DFT results

According to EAM (force field), Ti2Cu3 [I4/mmm] (+2.25% shear strain between [001] and [100]) has an E_strained − E_unstrained of 1.795 meV/atom and a shear stress of 1.815 GPa.
According to PBEsol, D023 Pd3In ((001) biaxial strain, ε = -1%) has an E_strained − E_unstrained of 1.157 meV/atom and a mean in-plane stress σ∥ (positive = tensile) of -1.228 GPa.
At the r²SCAN level, tetragonal Pb3Sn2Se5 [I4/mmm] (+1% biaxial (001) strain at constant perpendicular cell length) shows an E_strained − E_unstrained of 2.339 meV/atom and a mean in-plane stress σ∥ (positive = tensile) of 1.331 GPa.
At the PBEsol level, hanawaltite (Hg7O3Cl2) (+2% biaxial (001) strain at constant perpendicular cell length) shows an E_strained − E_unstrained of 5.771 meV/atom and a mean in-plane stress σ∥ (positive = tensile) of 1.976 GPa.
According to PET-OMat-S (machine-learned potential), In4Ga2N3As3 [P3m1] (+0.75% biaxial strain in the (0001) plane) has an E_strained − E_unstrained of 0.766 meV/atom and a mean in-plane stress σ∥ (positive = tensile) of 0.790 GPa.
According to r²SCAN, orthorhombic lithium phosphate (Li3PO4) [Pnma] (+3% biaxial (010) strain at constant perpendicular cell length) has an E_strained − E_unstrained of 8.699 meV/atom and a mean in-plane stress σ∥ (positive = tensile) of 4.492 GPa.
According to PET-OMat-S (machine-learned potential), tetragonal TiCo8 [I4/mmm] ([001] axis strained uniaxially by -2.4%) has an E_strained − E_unstrained of 2.585 meV/atom and a uniaxial tensile stress (negative in compression) of -3.029 GPa.
According to SevenNet-l3i5 (machine-learned potential), trigonal In4NAs3 [P3m1] ([0001] axis strained uniaxially by +3%) has an E_strained − E_unstrained of 6.515 meV/atom and a uniaxial tensile stress (negative in compression) of 2.733 GPa.